Simulation summary

DD-PBE0 on HSE06 geometries gives the complex formed by a substitutional N dopant and a substitutional Au dopant (N(Si)–Au(Si)) in Si (charge 0, spin 1, about C3v symmetry, nucleus: N with 3 Si at 1.85 Å, part of the defect, 2.97 Å from the atom with the most spin) (remark: the ground state is unsure) an isotropic ¹⁴N hyperfine coupling a of 0.10 MHz, an axial ¹⁴N hyperfine coupling b (A∥ = a + 2b) of -0.17 MHz, a quadrupole coupling eQVzz/h of ¹⁴N of -2.97 MHz and a net spin on the atom (in its Voronoi cell) of 0.014 electrons.

rev-vdW-DF2 gives ScCl3* + AlH2* -> AlH2Cl* + ScCl2* on Al/Sc-terminated Al3Sc (111) (remark: this method puts whole depositions too far uphill) a reaction energy (each species adsorbed separately) of 0.98 eV.

r2SCAN+rVV10//rev-vdW-DF2 gives the reaction SiH3* → SiH2* + H* on Si-terminated NiSi2(111) (remark: not checked against measurements) a reaction energy (each species adsorbed separately) of -0.04 eV.

PBE0-D3(BJ)//ωB97X-D3(BJ) gives the gas-phase dissociative ionization e⁻ + GaHMeCl → GaMeCl + H⁺ + 2 e⁻ (remark: not checked against measurements) a thermochemical threshold energy at 0 K of 16.81 eV.

ωB97M-V//ωB97X-D3(BJ) gives gaseous Zr(SiH3)Cl3 (name: trichloro(silyl)zirconium) a change in the cation's energy on relaxing from the neutral's geometry of -0.70 eV and a change in the anion's energy on relaxing from the neutral's geometry of -0.44 eV.

LAK on r2SCAN geometries predicts that a Ga atom (with a share of the trapped electrons; neighbours O at 1.87, 1.89 and 1.94 Å; nearest metal In at 2.65 Å; 4.68 Å from the defect) at interstitial H (charge -1; as a hydroxyl; nearest metals Ga at 2.3 Å, In at 2.5 Å, In at 2.7 Å, In at 2.9 Å and Zn at 3.2 Å) in amorphous InGaZnO_x (In/Ga/Zn molar ratio 2/2/1) (remark: such values missed their lab check; a learned potential made the glass; metals trap two of the electrons, and in HSE06 such forms are almost never as stable as charge +1) has a quadrupole coupling C_Q of ⁷¹Ga of -18.2 MHz and a field-gradient asymmetry η of 0.69.

harmonic transition-state theory on r2SCAN+rVV10//rev-vdW-DF2 predicts that SiH2N(CH3)2(a) → SiHN(CH3)2(a) + H(a) on CoSi(100)-Co/Si (remark: the same calculation in rev-vdW-DF2 missed its lab check on barriers; the slab's lower magnetic state isn't used) has a log10 of the forward rate constant in s⁻¹ (200 °C) of 8.4, a log10 of the forward rate constant in s⁻¹ (300 °C) of 9.3, a log10 of the forward rate constant in s⁻¹ (400 °C) of 10.0 and a log10 of the backward rate constant in s⁻¹ (300 °C, per site at unit coverages) of 12.0.

PBEsol predicts that a 3-atom Pt cluster on Ru(0001), with a full layer of H in fcc hollows (lowest form found, including any reaction with the surface) (remark: the same calculation in r2SCAN+rVV10 missed its lab check; it reacts with the surface, and a lower structure may well be missing) has a binding energy per atom against isolated adatoms (positive if bound) of 0.89 eV and an energy per atom relative to the bulk metal of 0.70 eV.

scalar-relativistic r2SCAN predicts that an isolated F⁰–F⁰ atom pair (lowest electronic state found, relative to the separate atoms) (remark: not checked against measurements) has an interaction energy (0.3 Å apart) of 862.0 eV, an interaction energy (0.35 Å apart) of 596.4 eV, an interaction energy (0.4 Å apart) of 417.5 eV, an interaction energy (0.45 Å apart) of 295.1 eV, an interaction energy (0.5 Å apart) of 210.9 eV and an interaction energy (0.6 Å apart) of 109.3 eV.

r2SCAN+rVV10//rev-vdW-DF2 gives CH3O adsorbed on Rh(111) precovered with 6.0 CO per nm² (1.01 nm² cell) (remark: the same calculation in rev-vdW-DF2 missed its lab check on clean surfaces; the slab's lower magnetic state isn't used) a formation energy (against CH4(g), H2O(g) and H2(g)) of 0.54 eV and a change in adsorption energy from the clean surface (positive if weaker) of -0.25 eV.

r2SCAN+rVV10 predicts that NH2 adsorbed on α-cristobalite SiO2(101) with 2.4 OSiMe3 and 2.4 OH per nm² (coverage 0.61 per nm², reacted: its N on 1 Si, CH3 came loose from the slab, and in the surface 1 Si-C bond opened) (remark: not checked against measurements; one of several forms of this termination; other products may be lower) has a reactive adsorption energy from the gas (negative if exothermic) of -0.93 eV.

rev-vdW-DF2//r2SCAN+rVV10 predicts that pyridine adsorbed on hydroxylated monoclinic HfO2(001), with 7.6 bridging OH per nm² (coverage 0.95 per nm², intact) (remark: not checked against measurements) has an adsorption energy (negative if bound) of -0.94 eV.

r2SCAN+rVV10 gives free-standing monolayer 1H-WSe2 with two Se vacancies, one in each face and as close as they can be (in a periodic sheet of 79 atoms) a net spin moment of 0.00 μB, a radius of the widest straight channel through the sheet (to the nuclei) of 1.79 Å and a largest displacement of an atom as the defect relaxes of 0.29 Å.

r2SCAN+rVV10 predicts that a single cobalt atom on the (111) face of nickel (remark: this method missed its lab check on metal adatoms) has an adsorption energy from the free atom (negative if bound) of -3.667 eV.

BEEF-vdW on rev-vdW-DF2 geometries gives an ordered monolayer of the thiol C10H5F17S (R-SH → RS* + ½ H2, R = 1H,1H,2H,2H-perfluorodecyl) on clean Cu(100) (remark: not checked against measurements; without the metal adatoms that real thiolates bind; a small difference, which magnifies errors) a reaction energy per added molecule (on going from 2.25 to 2.63 per nm², negative if favourable) of -2.1 eV and a reaction energy per added molecule (on going from 2.63 to 3.16 per nm², negative if favourable) of -1.9 eV.

LC-ωPBE-D3(BJ)/SMD//B3LYP-D4 predicts that Si–O bond scission in Si(CH3)2(OH)–OSi(OH)3 (low-k SiCOH cluster model) by HF together with H3O⁺ in water (3 further explicit waters, etchant at 1 mol/L, its parts already together, direct path with no adduct) (remark: this method missed its lab check) has a Gibbs energy of the reactant complex relative to the separated reactants (25 °C) of 17.2 kJ/mol, a Gibbs energy of the transition state relative to the separated reactants (Si-F forms, Si-O breaks and 3 H transfers, 25 °C) of 81.2 kJ/mol and a Gibbs energy of the product complex relative to the separated reactants (25 °C) of 11.8 kJ/mol.

HSE06 on r2SCAN geometries predicts that an In atom (neighbours O at 2.16, 2.17, 2.18, 2.20 and 2.31 Å; nearest metal Ga at 2.97 Å; 2.13 Å from the defect) at an O vacancy (charge +1; the missing O was bonded to 1 In, 1 Ga and 2 Zn; nearest metals Ga at 1.6 Å, In at 2.1 Å, Zn at 2.2 Å, Zn at 2.9 Å and Zn at 2.9 Å) in amorphous InGaZnO_x (In/Ga/Zn molar ratio 5/1/6) (remark: a learned potential made the glass; it may ionize in a larger cell; this form is never the stable one in HSE06) has a net s spin on the atom (in its PAW sphere) of 0.054 electrons, a net p spin on the atom (in its PAW sphere) of 0.043 electrons and a net d spin on the atom (in its PAW sphere) of 0.013 electrons.

PBEsol ΔSCF on HSE06 geometries gives a Si atom (bonded to 4 C at 1.78 to 1.90 Å; bonded to the added C; 5.1 Å into the 4H-SiC from the interface) at interstitial C (charge 0; spin moment 2 μB; 6.4 Å into the 4H-SiC from the interface) in a stack of SiO2 on 4H-SiC(11-20) (remark: atoms' shifts narrowly missed their lab check; one small model of the interface; the frozen core made Si's shifts 12% too large in test molecules) an initial-state part of the Si 2p shift (relative to the same atom without the defect) of -0.30 eV and a final-state (screening) part of the Si 2p shift (relative to the same atom without the defect) of -0.05 eV.

scalar-relativistic ωB97M-V predicts that a single gas-phase pair of neutral Ne and Hf atoms (lowest electronic state found, head-on collision, by centre-of-mass energy) (remark: not checked against measurements; lacks spin-orbit coupling, which matters here) has a distance of closest approach (at 1 eV) of 2.090 Å, a distance of closest approach (at 3 eV) of 1.769 Å, a distance of closest approach (at 10 eV) of 1.469 Å, a distance of closest approach (at 30 eV) of 1.216 Å, a distance of closest approach (at 100 eV) of 0.938 Å and a distance of closest approach (at 300 eV) of 0.714 Å.

PBEsol ΔSCF on r2SCAN+rVV10 geometries predicts that a C atom (in C2H5; bonded to 2 H and C, and to 2 Mo of the surface) of reacted GaEt3 (split into C4H10Ga (on O) and C2H5 (on Mo)) on Mo(110), with half a layer of O in threefold hollows (2×1) (coverage 0.89 per nm²) (remark: not checked against measurements; other products may be lower) has a core-level C 1s binding-energy shift (relative to C bonded to 2 H, C and Ga in gaseous GaEt3, after adding the adsorbate-free surface's work function) of -0.70 eV.

rev-vdW-DF2 predicts that NH2NH adsorbed on Ir(111) with an F precoverage of 7.8 nm⁻² (1.03 nm² cell) has a net Bader charge on the adsorbate of 0.12 e, a work function change on adsorption of -0.85 eV and a highest harmonic wavenumber of the adsorbate of 3217 cm-1.

rev-vdW-DF2//r2SCAN+rVV10 predicts that the etch reaction MgCl2(s) + CO(g) → MgCl2(CO)(g) of bulk MgCl2 (space group R-3m) (remark: only r2SCAN+rVV10 has a lab check's verdict) has an overall reaction energy per atom removed of 1.99 eV.

HSE06 gives a germanium vacancy close to the interface between SiO2 and Si0.75Ge0.25(001) strained to the Si lattice constant (2.1 Å into the Si0.75Ge0.25 from interface 1, at a site bonded to 1 Ge + 3 Si) (remark: one site in one model; a metastable level; the defect moves or rebonds away from this site; includes a wider rearrangement of the stack; a lower state of another sort isn't counted; this method missed its lab check) a transition level above valence band of Si0.75Ge0.25 (0/-1) of 0.82 eV, a transition level below conduction band of Si0.75Ge0.25 (0/-1) of 0.10 eV, a transition level above valence band of amorphous SiO2 (0/-1) of 4.56 eV and a transition level below conduction band of amorphous SiO2 (0/-1) of 2.92 eV.

ωB97X-D3(BJ) gives gaseous HfCl2(OEt)⁺ (singlet, cation of: dichloro(ethoxo)hafnium) a Hirshfeld charge on the Hf atom of 1.13 e, a Hirshfeld charge on each Cl atom of -0.08 e and a Hirshfeld charge on the ethoxo ligand of 0.03 e.